{"formula": "SrAu6Si", "sg": "R-3m", "case": "(10-10) surface, 9.7 Å film", "xc": "r2SCAN meta-GGA", "work function [eV]": 4.2}
{"formula": "TiPd2Au4", "sg": "C2/m", "case": "(100) slab, d_slab = 4.5 Å", "xc": "DFT (PBEsol)", "work function [eV]": 5.1}
{"formula": "RhCo8", "sg": "I4/mmm", "case": "(100) slab, d_slab = 3.7 Å", "xc": "r2SCAN meta-GGA", "work function [eV]": 4.3}
{"formula": "InBi3Te4", "sg": "I4/mmm", "case": "(100) slab, d_slab = 6.4 Å", "xc": "HSE03", "work function [eV]": 3.8}
{"formula": "MgHf3N", "sg": "Cmcm", "case": "(110) slab, d_slab = 12.5 Å", "xc": "r2SCAN meta-GGA", "work function [eV]": 3.3}
{"formula": "Ti2VC", "sg": "P63/mmc", "case": "(11-20) surface, 4.4 Å film", "xc": "AM05", "work function [eV]": 3.0}
{"formula": "MnFe3Co", "case": "film with its surfaces parallel to the (010) planes, thickness ≈ 8 Å, indices referred to the ordered cell", "xc": "DFT (PBEsol)", "work function [eV]": 5.0}
{"formula": "TiCoSi4", "sg": "R-3m", "case": "(11-20) slab, d_slab = 9.0 Å", "xc": "DFT-LDA", "work function [eV]": 4.6}
{"formula": "Au3Cu", "sg": "I4/mmm", "case": "(100) slab, d_slab = 4.0 Å", "xc": "HSE06 hybrid DFT", "work function [eV]": 5.0}
{"formula": "Y2CuAs2", "sg": "P63/mmc", "case": "(11-20) slab, d_slab = 8.1 Å", "xc": "DFT (PBEsol)", "work function [eV]": 3.7}
{"formula": "Sc2TiRu3Si3", "sg": "Amm2", "case": "(010) slab, d_slab = 5.8 Å", "xc": "HSE12", "work function [eV]": 3.9}
{"formula": "Z phase (NbCrN)", "case": "(101) slab, d_slab = 5.5 Å", "xc": "r²SCAN+rVV10", "work function [eV]": 4.3}
{"formula": "Ni7Al", "sg": "I4/mmm", "case": "(100) surface, 8.7 Å film", "xc": "r²SCAN+rVV10", "work function [eV]": 4.9}
{"formula": "WCu4Al3", "case": "film with its surfaces parallel to the (110) planes, approximately 8 Å thick, with Ta on the outermost Al sites", "xc": "HSE06 hybrid DFT", "work function [eV]": 4.2}
{"formula": "Ba2LaRh", "sg": "P4/nmm", "case": "(100) surface, 8.2 Å film", "xc": "r2SCAN meta-GGA", "remark": "doubtful", "work function [eV]": 2.3}
{"formula": "Zr2AuGe2", "sg": "P4/mbm", "case": "(100) surface, 3.4 Å film", "xc": "HSE06 hybrid DFT", "work function [eV]": 4.7}